Computed values

1. ordered Mg₀.₅Zn₀.₅Te (I4̄2d, tetragonal): r2SCAN+rVV10 and r2SCAN Raman shift Δν̃ of the most intense peak 74 cm⁻¹, area percentage of the strongest Raman peak 55, Raman efficiency of the strongest peak 82 ×10⁻⁹ per cm per sr, Raman efficiency summed over all modes 150 ×10⁻⁹ per cm per sr, average electronic dielectric constant 6.21
2. AlBeNa₃O₈Si₂ (P2₁2₁2, orthorhombic): DFT (r2SCAN) Raman shift Δν̃ of the most intense peak 955 cm⁻¹, area percentage of the strongest Raman peak 13, Raman efficiency of the strongest peak 6.7 ×10⁻⁹ per cm per sr, Raman efficiency summed over all modes 50 ×10⁻⁹ per cm per sr, average electronic dielectric constant 2.39
3. hafnium disulfide (HfS₂) (R3̄m, rhombohedral): r2SCAN+rVV10 and r2SCAN Raman shift Δν̃ of the most intense peak 335 cm⁻¹, area percentage of the strongest Raman peak 71, Raman efficiency of the strongest peak 1900 ×10⁻⁹ per cm per sr, Raman efficiency summed over all modes 2600 ×10⁻⁹ per cm per sr, average electronic dielectric constant 7.36 [experimental value: HfS2 (CdI2 type, P-3m1): electronic permittivity 6.2 (in the basal plane, 298 K, infrared reflectance)]
4. Cs₂LiNbS₄ (P1̄, triclinic): r2SCAN+rVV10 and r2SCAN Raman shift Δν̃ of the most intense peak 430 cm⁻¹, area percentage of the strongest Raman peak 16, Raman efficiency of the strongest peak 250 ×10⁻⁹ per cm per sr, Raman efficiency summed over all modes 1600 ×10⁻⁹ per cm per sr, average electronic dielectric constant 3.80
5. AsS₆Sb₃ (Cmc2₁, orthorhombic): r2SCAN+rVV10 and r2SCAN Raman shift Δν̃ of the most intense peak 54 cm⁻¹, area percentage of the strongest Raman peak 14, Raman efficiency of the strongest peak 7200 ×10⁻⁹ per cm per sr, Raman efficiency summed over all modes 50000 ×10⁻⁹ per cm per sr, average electronic dielectric constant 8.30
6. iron disilicide (FeSi₂) (Cmce, orthorhombic): DFT (r2SCAN) Raman shift Δν̃ of the most intense peak 213 cm⁻¹, area percentage of the strongest Raman peak 25, Raman efficiency of the strongest peak 14000 ×10⁻⁹ per cm per sr, Raman efficiency summed over all modes 56000 ×10⁻⁹ per cm per sr, average electronic dielectric constant 21.00 [experimental value: electronic permittivity 27.6 (298 K)]
7. GeSiO4 (P3121): DFT (r2SCAN) Raman shift Δν̃ of the most intense peak 447 cm⁻¹, area percentage of the strongest Raman peak 56, Raman efficiency of the strongest peak 120 ×10⁻⁹ per cm per sr, Raman efficiency summed over all modes 210 ×10⁻⁹ per cm per sr, average electronic dielectric constant 2.63
8. Cu₃S₂Se₂Ta (Cmm2, orthorhombic): DFT (r2SCAN) Raman shift Δν̃ of the most intense peak 273 cm⁻¹, area percentage of the strongest Raman peak 24, Raman efficiency of the strongest peak 850 ×10⁻⁹ per cm per sr, Raman efficiency summed over all modes 3600 ×10⁻⁹ per cm per sr, average electronic dielectric constant 6.22
9. AsBa₄BiO (I4mm, tetragonal): r2SCAN+rVV10 and r2SCAN Raman shift Δν̃ of the most intense peak 71 cm⁻¹, area percentage of the strongest Raman peak 47, Raman efficiency of the strongest peak 1400 ×10⁻⁹ per cm per sr, Raman efficiency summed over all modes 3100 ×10⁻⁹ per cm per sr, average electronic dielectric constant 8.17
10. Sr3InRhO6 (R-3c): DFT (r2SCAN) Raman shift Δν̃ of the most intense peak 462 cm⁻¹, area percentage of the strongest Raman peak 49, Raman efficiency of the strongest peak 310 ×10⁻⁹ per cm per sr, Raman efficiency summed over all modes 620 ×10⁻⁹ per cm per sr, average electronic dielectric constant 4.52
11. Cu₆S₈TaV (P4̄m2, tetragonal): DFT (r2SCAN) Raman shift Δν̃ of the most intense peak 396 cm⁻¹, area percentage of the strongest Raman peak 30, Raman efficiency of the strongest peak 1300 ×10⁻⁹ per cm per sr, Raman efficiency summed over all modes 4400 ×10⁻⁹ per cm per sr, average electronic dielectric constant 6.29
12. GeLi₂S₄Sr (I4̄2m, tetragonal): DFT (r2SCAN) Raman shift Δν̃ of the most intense peak 367 cm⁻¹, area percentage of the strongest Raman peak 57, Raman efficiency of the strongest peak 810 ×10⁻⁹ per cm per sr, Raman efficiency summed over all modes 1400 ×10⁻⁹ per cm per sr, average electronic dielectric constant 4.54
13. Ca₂GaInO₅ (Cmc2₁, orthorhombic): DFT (r2SCAN) Raman shift Δν̃ of the most intense peak 612 cm⁻¹, area percentage of the strongest Raman peak 12, Raman efficiency of the strongest peak 20 ×10⁻⁹ per cm per sr, Raman efficiency summed over all modes 170 ×10⁻⁹ per cm per sr, average electronic dielectric constant 3.73
14. montebrasite (AlHLiO₅P): DFT (r2SCAN) Raman shift Δν̃ of the most intense peak 3543 cm⁻¹, area percentage of the strongest Raman peak 30, Raman efficiency of the strongest peak 38 ×10⁻⁹ per cm per sr, Raman efficiency summed over all modes 130 ×10⁻⁹ per cm per sr, average electronic dielectric constant 2.64
15. BeSe₄Zn₃ (P4̄3m, cubic): DFT (r2SCAN) Raman shift Δν̃ of the most intense peak 98 cm⁻¹, area percentage of the strongest Raman peak 60, Raman efficiency of the strongest peak 330 ×10⁻⁹ per cm per sr, Raman efficiency summed over all modes 550 ×10⁻⁹ per cm per sr, average electronic dielectric constant 6.17
16. Cd₃Mg₂S₄Te (I4̄m2, tetragonal): r2SCAN+rVV10 and r2SCAN Raman shift Δν̃ of the most intense peak 106 cm⁻¹, area percentage of the strongest Raman peak 41, Raman efficiency of the strongest peak 260 ×10⁻⁹ per cm per sr, Raman efficiency summed over all modes 630 ×10⁻⁹ per cm per sr, average electronic dielectric constant 5.18
17. AlAsCaO (P6₃mc, hexagonal): DFT (r2SCAN) Raman shift Δν̃ of the most intense peak 320 cm⁻¹, area percentage of the strongest Raman peak 39, Raman efficiency of the strongest peak 260 ×10⁻⁹ per cm per sr, Raman efficiency summed over all modes 670 ×10⁻⁹ per cm per sr, average electronic dielectric constant 5.79
18. Al₄O₁₁Y₄ (P1, triclinic): DFT (r2SCAN) Raman shift Δν̃ of the most intense peak 414 cm⁻¹, area percentage of the strongest Raman peak 7, Raman efficiency of the strongest peak 81 ×10⁻⁹ per cm per sr, Raman efficiency summed over all modes 1100 ×10⁻⁹ per cm per sr, average electronic dielectric constant 4.64
19. Sr2LaTaN4 (Pmn21): DFT (r2SCAN) Raman shift Δν̃ of the most intense peak 388 cm⁻¹, area percentage of the strongest Raman peak 17, Raman efficiency of the strongest peak 250 ×10⁻⁹ per cm per sr, Raman efficiency summed over all modes 1500 ×10⁻⁹ per cm per sr, average electronic dielectric constant 5.32
20. cubic hafnium(IV) nitride (I4̄3d, cubic): DFT (r2SCAN) Raman shift Δν̃ of the most intense peak 327 cm⁻¹, area percentage of the strongest Raman peak 60, Raman efficiency of the strongest peak 2400 ×10⁻⁹ per cm per sr, Raman efficiency summed over all modes 3900 ×10⁻⁹ per cm per sr, average electronic dielectric constant 10.08
21. pyrochlore Nd₂O₇Pt₂: DFT (r2SCAN) Raman shift Δν̃ of the most intense peak 510 cm⁻¹, area percentage of the strongest Raman peak 35, Raman efficiency of the strongest peak 280 ×10⁻⁹ per cm per sr, Raman efficiency summed over all modes 800 ×10⁻⁹ per cm per sr, average electronic dielectric constant 6.77
22. Cu₂S₄SiSr (I4̄2m, tetragonal): DFT (r2SCAN) Raman shift Δν̃ of the most intense peak 406 cm⁻¹, area percentage of the strongest Raman peak 37, Raman efficiency of the strongest peak 1300 ×10⁻⁹ per cm per sr, Raman efficiency summed over all modes 3400 ×10⁻⁹ per cm per sr, average electronic dielectric constant 6.30
23. AgCuLa₂O₂Te₂ (P4̄m2, tetragonal): DFT (r2SCAN) Raman shift Δν̃ of the most intense peak 66 cm⁻¹, area percentage of the strongest Raman peak 30, Raman efficiency of the strongest peak 740 ×10⁻⁹ per cm per sr, Raman efficiency summed over all modes 2500 ×10⁻⁹ per cm per sr, average electronic dielectric constant 7.68
24. Cu₂MgSiTe₄ (I4̄2m, tetragonal): r2SCAN+rVV10 and r2SCAN Raman shift Δν̃ of the most intense peak 150 cm⁻¹, area percentage of the strongest Raman peak 56, Raman efficiency of the strongest peak 17000 ×10⁻⁹ per cm per sr, Raman efficiency summed over all modes 30000 ×10⁻⁹ per cm per sr, average electronic dielectric constant 9.25